{"compound": "InPt", "space_group": "C2/m, no. 12", "system": "(11-2) slab", "method": "DFT-r2SCAN", "surface energy [J/m²]": 1.17}
{"compound": "Au4La", "space_group": "I4/mmm, no. 139", "system": "(112) slab", "method": "DFT-r2SCAN", "surface energy [J/m²]": 0.90}
{"compound": "Ni5B3", "space_group": "I4/mcm, no. 140", "system": "(103) slab, no spin", "method": "DFT-r2SCAN", "surface energy [J/m²]": 2.29}
{"compound": "KSbTe2", "space_group": "R-3m", "system": "(10-17) surface", "method": "r²SCAN+rVV10", "surface energy [J/m²]": 0.35}
{"compound": "T1-Mo5Si3", "system": "(210) slab", "method": "DFT-r2SCAN", "surface energy [J/m²]": 2.61}
{"compound": "Hf3Se", "space_group": "Cmcm, no. 63", "system": "(131) slab", "method": "DFT-r2SCAN", "surface energy [J/m²]": 1.57}
{"compound": "atokite (SnPd3)", "system": "(110) slab", "method": "r²SCAN+rVV10", "surface energy [J/m²]": 1.85}
{"compound": "Ti3NbAl2", "space_group": "P-3m1", "system": "(01-12) surface", "method": "DFT-r2SCAN", "surface energy [J/m²]": 2.14}